First-principles data

## ZnTiF6 (space group R-3), self-trapped hole
r2SCAN results
self-trapping energy: 1.22 eV
Et − Ev: 2.66 eV
energy cost of the lattice distortion: 1.44 eV
hopping barrier: 0.53 eV